[transition-state theory on ωB97M-V//r2SCAN+rVV10 with a CCSD(T) cluster correction] hydrogen-passivated silicon (110) surface, reaction GaCl3(g) + H* → GaCl2* + HCl(g) (exchange with a surface group; the two bonds swap partners) at a surface Si atom, 1.25 nm² supercell (remark: not checked against measurements; a higher saddle may lie on the way; other bonds change too): log10 of the rate constant of crossing the barrier in s⁻¹ (from the adsorbed state, 800 °C) = 5.1, log10 of the rate constant of crossing the barrier in s⁻¹ (from the adsorbed state, 1000 °C) = 6.4